First-principles data

[HSE06 hybrid DFT] α-AlF3 (R-3c), interstitial Li: closest lithium–fluorine distance, charge state +1 = 1.99 Å
[ωB97M-V//PBE0-D3(BJ)] gas-phase reaction Mn(EtCp)2 → Mn(EtCp) + EtCp (remark: not checked against measurements; the functionals disagree widely; a ground state's spin is unsure): BDE at 298 K = 305.5 kJ/mol, reaction free energy at 298 K and 1 bar = 234 kJ/mol, reaction free energy at 500 K and 1 bar = 184 kJ/mol, reaction free energy at 700 K and 1 bar = 136 kJ/mol
[LAK + Landauer transport] symmetric tilt boundary on the (11-27) plane of hcp ruthenium, rotation axis [1-100] (remark: the same calculation in r2SCAN missed its lab check): area-normalized resistance = 0.746 fΩ m², mean reflection coefficient for electrons = 56.8 %, Landauer conductance per unit cross-sectional area = 0.7619 ×10¹⁵ S/m²
[HSE06 hybrid DFT] monoclinic ZrO2, vacancy-H pair (V_O–H_i), charge -2, spin 1/2, on the O site with 4 Zr at a mean 2.21 Å, about C1 symmetry, nucleus: Zr with 6 O at 2.08 to 2.27 Å, 3.44 Å from the atom with the most spin (remark: hardly checked against measurements for such a metal; much of the isotropic part may be the PAW potential's error; the isotropic part is numerically unsure by about 3 MHz; the orbital term is left out, and may be large; the isotropic part lacks core polarization): a_iso(⁹¹Zr) = -26.5 MHz
[HSE06 on r2SCAN geometries] SiC (polytype 3C, space group F-43m, dopant Ge, Si-site dopant occupancy 6.25%, concentration 3.0×10²¹ cm⁻³), periodic array of neutral dopants, at the undoped r2SCAN lattice, no spin-orbit coupling (remark: not checked against measurements): conduction band velocity normalized to the undoped band's at the level one electron per dopant would reach (corrected for the dopant array's band folding) = 0.99, Bloch character of the unfolded conduction band at the filling level for one electron per dopant atom = 99 %, Ge-projected weight of the conduction band at the EF expected for one electron per dopant = 5.4 %, fraction of the conduction band on the replaced host atom prior to doping, at the filling level for one electron per dopant = 4.7 %
[unimolecular rate theory on PBE0-D3(BJ)] gaseous SiH3OCH(CH3)2, 10 Pa in 100 Pa of N2 (remark: the same calculation in ωB97M-V missed its lab check on main-group rates): log10(total rate constant/s⁻¹) for single-step unimolecular thermal decomposition at 100 °C = -20.6, log10(total rate constant/s⁻¹) for single-step unimolecular thermal decomposition at 200 °C = -13.4, log10(total rate constant/s⁻¹) for single-step unimolecular thermal decomposition at 300 °C = -8.7, log10(total rate constant/s⁻¹) for single-step unimolecular thermal decomposition at 400 °C = -5.3, T at which k_uni,tot = 0.01 s⁻¹ (one-step decomposition) = 535 °C
[ωB97X-D3(BJ)] transition state of the gas-phase reaction Hf(N(CH3)2)4 + Si(NH2)4 → Hf(NHSi(NH2)3)(N(CH3)2)3 + HN(CH3)2, singlet path; second reactant: a molecular model of an amino group; surface modeled: silicon nitride (remark: another of the model's groups binds in the highest saddle, which may lie too low): r(Hf–N) for the bond being broken = 2.33 Å, MBO(Hf–N) for the breaking bond = 0.52, r(H–N) for the bond being broken = 1.21 Å, MBO(H–N) for the breaking bond = 0.52, Hf-N distance (forming bond) = 2.41 Å, Mayer bond order (MBO) of the Hf–N bond being formed = 0.40
[r2SCAN+rVV10//rev-vdW-DF2] molybdenum (321) surface with adsorbed CH3O, 1.11 nm² cell (remark: the surface itself rearranges; a forced packing, past saturation): mean formation energy per adsorbate at 16.2 per nm², referenced to CH4(g), H2O(g) and H2(g) = 1.01 eV